[r2SCAN with spin-orbit coupling, by independent particles and with the shift to HSE06's gap] SnAs4O12 (space group Pbcn, #60), gap: HSE06, wavelength: 589, thickness: 500: polarization anisotropy of the absorption onset with spin-orbit coupling = 0.31 eV, α at 589 nm with spin–orbit interaction = 0 per μm, maximum theoretical photovoltaic efficiency of a 500 nm thick absorber layer including spin-orbit coupling = 0.0 %, ion-clamped dielectric constant (independent-particle approximation, SOC included) = 3.07, Abbe number including spin–orbit coupling = 42.3
[r2SCAN with spin-orbit coupling, by independent particles and with the shift to HSE06's gap] Tl2MgSnTe4 (space group I-42m, #121), gap: HSE06, wavelength: 589, thickness: 500: polarization anisotropy of the absorption onset with spin-orbit coupling = 0.15 eV, α at 589 nm with spin–orbit interaction = 23.19 per μm, maximum theoretical photovoltaic efficiency of a 500 nm thick absorber layer including spin-orbit coupling = 17.5 %, ion-clamped dielectric constant (independent-particle approximation, SOC included) = 11.22